Computed values

r2SCAN molecular dynamics gives the recoil ejection of Mo from the surface of (110)-oriented molybdenum with 10.7 × 10¹⁴ hydrogen atoms/cm² added to its bare surface (outward normal kick of 8.651 eV, Mo site with 10 Mo-Mo and 3 Mo-H bonds to the surface, 1.06 Å down from the uppermost atom, 0.84 nm² surface cell at 0 K, one trajectory) a rise of the Mo (at 134.95 fs) of 3.51 Å, a rise of the Mo (at 176.72 fs) of 4.01 Å and a rise of the Mo (at 229.45 fs) of 4.52 Å.